Computed values

crystal & system & theory & remark & result \\
\hline
α-cristobalite SiO$_{2}$(101) surface with 2.4 OSi(CH3)3 and 2.4 OH groups per nm² & F atom (bonded to B; one of 3 alike) of intact adsorbed BF3, coverage 0.61 per nm² & HSE06 ΔSCF on r2SCAN+rVV10 geometries & its lab check passed, but had no case like this; one of several forms of this termination & F 1s XPS peak position on a binding-energy scale zeroed at the adsorbate-free surface's vacuum level and calibrated with one measured line 691.55 eV \\
clean α-Al$_{2}$O$_{3}$(0001) & F atom (bonded to C, and to Al of the surface) of intact adsorbed octafluorocyclobutane, coverage 0.73 per nm² & r2SCAN ΔSCF on r2SCAN+rVV10 geometries & its lab check passed, but had no case like this; less sure, as electrons probably drifted into a level that the hole pulls down & F 1s XPS peak position on a binding-energy scale zeroed at the adsorbate-free surface's vacuum level and calibrated with one measured line 694.94 eV \\
non-crystalline InGaZnO$_{4}$ carrying 6.9 OH per nm² of surface & F atom (in ClF; bonded to Cl; accepting an H bond from O) of reacted ClF3 (split into ClF2O (with O from the slab, on In) and F (on In)), coverage 0.86 per nm² & HSE06 ΔSCF on r2SCAN+rVV10 geometries & its lab check passed, but had no case like this; one small patch, and a learned potential made the glass; the surface is metastable, as it has a lower form; other products may be lower; less sure, as electrons probably drifted into a level that the hole pulls down & F 1s XPS peak position on a binding-energy scale zeroed at the adsorbate-free surface's vacuum level and calibrated with one measured line 689.33 eV \\
fluorinated monoclinic ZrO2(001), with 7.5 bridging F per nm² & surface F atom (bonded to 2 Zr; level with the surface's top heavy atom; one of 4 alike) & HSE06 ΔSCF on r2SCAN+rVV10 geometries & its lab check passed, but had no case like this & F 1s BE (vs. E$_{vac}$, one-point calibration to experiment) 690.60 eV \\
Si(110), with one H on each top Si atom & F atom (bonded to Si of the surface; one of 2 alike) of reacted F2 (split into 2 × F (on Si)), coverage 0.80 per nm² & r2SCAN ΔSCF on r2SCAN+rVV10 geometries & other products may be lower & F 1s XPS peak position on a binding-energy scale zeroed at the adsorbate-free surface's vacuum level and calibrated with one measured line 690.59 eV \\
bare Ru(0001) slab & F atom (bonded to C, and to Ru of the surface; F-C 1.48 Å, F-surface Ru 2.24 Å) of intact adsorbed hexafluorobutadiene, coverage 0.99 per nm² & RPBE ΔSCF on r2SCAN+rVV10 geometries & its lab check passed, but had no case like this & BE(F 1s) relative to the Fermi edge with single-line experimental calibration 685.14 eV \\
clean NiAl(110) & F atom (bonded to Si; one of 2 alike) of intact adsorbed SiF2, coverage 1.08 per nm² & PBEsol ΔSCF on r2SCAN+rVV10 geometries & its lab check passed, but had no case like this & BE(F 1s) relative to the Fermi edge with single-line experimental calibration 685.51 eV \\
clean C54-TiSi$_{2}$(001) slab & F atom (bonded to Ti of the surface) of adsorbed atomic F, coverage 0.64 per nm² & RPBE ΔSCF on r2SCAN+rVV10 geometries & its lab check passed, but had no case like this; the thin slab distorts; the surface is metastable, as it has a lower form & BE(F 1s) relative to the Fermi edge with single-line experimental calibration 683.75 eV \\
Ir(111)-(2×2)-O (θ = 1/4, fcc sites) & F atom (bonded to Ir of the surface; one of 2 alike) of reacted XeF2 (split into Xe (on Ir) and 2 × F (on Ir)), coverage 0.98 per nm² & r2SCAN ΔSCF on r2SCAN+rVV10 geometries & its lab check passed, but had no case like this; other products may be lower & BE(F 1s) relative to the Fermi edge with single-line experimental calibration 681.80 eV \\
clean RuAl(110) & F atom (bonded to Mo, and to Ru of the surface) of intact adsorbed MoF6, coverage 1.00 per nm² & RPBE ΔSCF on r2SCAN+rVV10 geometries & its lab check passed, but had no case like this; partly dissociated, with a bond stretched by over 18%; at best metastable, as a reacted form is lower & BE(F 1s) relative to the Fermi edge with single-line experimental calibration 684.26 eV \\
OH-terminated m-HfO$_{2}$(-111) (terminal OH: 2.3 nm⁻², bridging OH: 2.3 nm⁻²) & F atom (bonded to C, and to Hf of the surface; one of 2 alike) of intact adsorbed octafluorocyclobutane, coverage 0.76 per nm² & r2SCAN ΔSCF on r2SCAN+rVV10 geometries & its lab check passed, but had no case like this & F 1s XPS peak position on a binding-energy scale zeroed at the adsorbate-free surface's vacuum level and calibrated with one measured line 694.07 eV \\
bare Mo(110) & F atom (bonded to H, and to Mo of the surface) of intact adsorbed HF, coverage 0.89 per nm² & RPBE ΔSCF on r2SCAN+rVV10 geometries & its lab check passed, but had no case like this; at best metastable, as a reacted form is lower & BE(F 1s) relative to the Fermi edge with single-line experimental calibration 686.04 eV \\